DFT results

Crystal & Symmetry & System & Functional & Work function [eV] \\
\hline
ScHf$_3$ & - & (0001)-oriented film, thickness ≈ 10 Å, Cd substituted for the outermost Hf & DFT-PBE & 3.95 \\
orthorhombic MnP(100) surface & Pnma & 5.2 Å thick & DFT (r2SCAN) & 4.85 \\